RuAl (ruthenium aluminide) (Pm-3m), B atoms dispersed at random in the lattice interstices, 11.8 defects per 100 lattice sites / DFT-PBEsol / density: 7.55 g/cm3 / ΔV/V0 vs. the defect-free crystal with equal site count (uncertainty ≥ 0.5 percentage points): 8.9 %
polar orthorhombic (Pca21) Hf0.25Zr0.75O2 with Ga on 6.25% of the cation sites and compensating vacancies on 1.56% of the O sites, zero external stress, random alloy modelled by one Zr23Hf7Ga2O63 SQS / r2SCAN+rVV10 / density: 6.951 g/cm3 / effective polar-mode frequency: 283 1/cm
Pca2₁ HfO2 with Ba on 3.12% and Mo on 3.12% of the cation sites, zero external stress, random alloy modelled by one Hf30BaMoO64 SQS / r2SCAN+rVV10 / density: 10.206 g/cm3 / effective polar-mode frequency: 290 1/cm
polar orthorhombic (Pca21) HfO2 with Sr on 3.12% of the cation sites, compensating vacancies on 1.56% of the O sites and uncompensated vacancies on 1.56% of the O sites, stress-free, one quasi-random Hf31SrO62 cell / r2SCAN+rVV10 / density: 10.319 g/cm3 / effective polar-mode frequency: 307 1/cm
solid Ti(C6H6NO)2(OiPr)2 (C6H6NO has SMILES Cc1cccc([O-])n1), molecular crystal, space group P21/c, 8 formula units per primitive cell / rev-vdW-DF2 / density: 1.293 g/cm3 / unique-axis length: 13.132 angstrom
Ir (iridium) (Fm-3m), Ge randomly substituted for Ir, 5.8 defects per 100 lattice sites / DFT-PBEsol / density: 21.8 g/cm3 / ΔV/V0 vs. the defect-free crystal with equal site count (uncertainty ≥ 0.5 percentage points): 0.2 %
Mo (molybdenum) (Im-3m), Mn randomly substituted for Mo, concentration of 12.0 per 100 lattice sites, magnetic moments initialized parallel / DFT-PBEsol (remark: from only two cells) / density: 10.2 g/cm3 / ΔV/V0 vs. the defect-free crystal with equal site count (uncertainty ≥ 0.5 percentage points): -2.9 %
Al3Sc (scandium trialuminide) (Pm-3m), Ti randomly substituted for Sc, 2.9 defects per 100 lattice sites, i.e. 12% of the Sc sublattice / DFT-PBEsol / density: 3.14 g/cm3 / ΔV/V0 vs. the defect-free crystal with equal site count (uncertainty ≥ 0.5 percentage points): -1.4 %
monoclinic HfO2, space group P21/c, with Al on 12.5% and Mo on 6.25% of cation sites, zero external stress, random alloy modelled by one Hf26Al4Mo2O64 SQS / r2SCAN+rVV10 / density: 9.217 g/cm3 / effective polar-mode frequency: 316 1/cm
wurtzite Al0.67Sc0.33N with As on 8.33% of the anion sites, stress-free, one quasi-random Al32Sc16N44As4 cell / r2SCAN+rVV10 / density: 3.531 g/cm3 / ω_eff,⊥ of the polar phonons (⊥ c): 557 1/cm / effective polar phonon frequency along the c axis: 471 1/cm
Pca2₁ ZrO2 with Ge on 3.12% and Sn on 3.12% of the cation sites, zero external stress, random alloy modelled by one Zr30GeSnO64 SQS / r2SCAN+rVV10 / density: 6.053 g/cm3 / effective polar-mode frequency: 299 1/cm
IrAl (Pm-3m), randomly placed Ti atoms on Al sites, 6.1 per 100 lattice sites, or 12% of the Al sites / DFT-PBEsol (remark: a cell changed shape, which a film might not allow) / density: 13.5 g/cm3 / ΔV/V0 vs. the defect-free crystal with equal site count (uncertainty ≥ 0.5 percentage points): 1.6 %